Calculated properties

According to DFT-HSE06, K₂MoCl₄Br₂ in I4/mmm has a mean atomic volume of 30.0 Å³ per atom. According to DFT-r2SCAN, La2PSe in R-3m has a near-Fermi-level density of states (DOS, window half-width ≈ 0.2 eV) of 0.392 states/eV per atom, a mean magnitude of the group velocity on the Fermi surface of 6.067 10⁵ m/s, a direction-averaged Drude plasma frequency of 3.993 eV, a basal-plane Drude plasma energy ħω_p of 4.129 eV, an ωp ∥ c of 3.704 eV and a direction-averaged resistivity scaling figure of merit (ρ0λ) of 20.85 10⁻¹⁶ Ω m². According to revTPSS, LiAgB2Te4 in I-4 has a theoretical minimum direct band gap of 1.321 eV. According to rVV10, V3PtS3Se5 in P3m1 has a theoretical energy band gap of 0.00 eV. According to HSE03, RuGa₂ in Fddd (at 6 GPa) has a theoretical minimum direct band gap of 1.430 eV. At the DFT-r2SCAN level, Pb₂SrHf₂O₇ in I4/mmm shows a hole effective mass mh* harmonically averaged over directions of 1.196 m₀. According to SCAN+rVV10, In₂Ga₄P₃Sb₃ in P3m1 (remark: doubtful: it includes the strain energy of another functional's geometry) has a formation energy per atom of -0.17 eV atom⁻¹. According to DFT-PBEsol, CsRbCa₂AsSb in P4mm has a low-frequency dielectric constant of 12.2. According to PET-OMat-S (machine-learned potential), CdY3N in Pmmm has a lowest Γ-point phonon frequency excluding acoustic modes (imaginary reported as negative) of 65.98 cm-1. At the DFT-r2SCAN level, YCuSnS₃ in P2₁/m shows a CBM effective mass of 0.85 m₀. According to r²SCAN+D3(BJ), TiW₃S₆Te₂ in P3m1 has a near-Fermi-level density of states (DOS, window half-width ≈ 0.4 eV) of 0.170 states/eV per atom. According to r²SCAN+D3(BJ)-ATM, Ti₃NbCu₂Al₆ in R3m has a mean atomic volume of 14.9 Å³ per atom.